Simulation summary

The Au_Sb defect in orthorhombic Sb2Se3 (Wyckoff position 4c, coordinated by 6 Se at an average distance of 2.95 Å) was studied in DD-RSH-CAM, where its d_NN(Au–Se) at q = +4 equals 2.46 Å, its distance of the Au atom from the lattice site, charge +4 equals 0.65 Å, its d_NN(Au–Se) at q = 0 equals 2.50 Å, its distance of the Au atom from the lattice site, charge 0 equals 0.96 Å, its d_NN(Au–Se) at q = -1 equals 2.57 Å and its distance of the Au atom from the lattice site, charge -1 equals 0.94 Å.